{"formula": "Ca2Cu3", "sg": "P-3m1", "xc": "HISS", "remark": "without LO-TO splitting", "highest Γ-point phonon frequency [1/cm]": 216}
{"formula": "PtTeSe4", "sg": "C2/m", "xc": "r2SCAN+rVV10", "remark": "without LO-TO splitting", "highest Γ-point phonon frequency [1/cm]": 223}
{"formula": "WCoCuAl", "sg": "P4mm", "xc": "PET-OMat-S (machine-learned potential)", "remark": "without LO-TO splitting", "highest Γ-point phonon frequency [1/cm]": 352}
{"formula": "B2 nickel monoaluminide", "sg": "Pm-3m", "case": "+1% axial strain in the [110] direction", "xc": "DFT-PBEsol", "remark": "without LO-TO splitting", "highest Γ-point phonon frequency [1/cm]": 307}
{"formula": "Ta2CoP", "sg": "Amm2", "xc": "SevenNet-0 (machine-learned potential)", "remark": "doubtful: it relaxed to a cell whose proportions differ from the given one's by over 8%; without LO-TO splitting", "highest Γ-point phonon frequency [1/cm]": 338}
{"formula": "PbZnSeTe", "sg": "Cc", "xc": "DFT (LDA)", "remark": "without LO-TO splitting", "highest Γ-point phonon frequency [1/cm]": 218}
{"formula": "NbMoPd", "sg": "P4/nmm", "xc": "CHGNet 0.3.0 (machine-learned potential)", "remark": "without LO-TO splitting", "highest Γ-point phonon frequency [1/cm]": 150}
{"formula": "TiTaMnPt", "sg": "F-43m", "xc": "MACE-MPA-0 (machine-learned potential)", "remark": "without LO-TO splitting", "highest Γ-point phonon frequency [1/cm]": 216}
{"formula": "Sn2PtS3Se3", "sg": "P3m1", "xc": "PET-OMat-S+D3(BJ) (machine-learned potential)", "remark": "without LO-TO splitting", "highest Γ-point phonon frequency [1/cm]": 320}
{"formula": "WMo2Si6", "sg": "C222", "xc": "DFT-PBEsol", "remark": "without LO-TO splitting", "highest Γ-point phonon frequency [1/cm]": 421}
{"formula": "NiPtAg2O4", "sg": "P2/m", "case": "+3% axial strain in the [010] direction", "xc": "PET-OMat-S (machine-learned potential)", "remark": "without LO-TO splitting", "highest Γ-point phonon frequency [1/cm]": 612}
{"formula": "SrPtBi2", "sg": "Cmmm", "xc": "DFT-PBEsol", "remark": "without LO-TO splitting", "highest Γ-point phonon frequency [1/cm]": 153}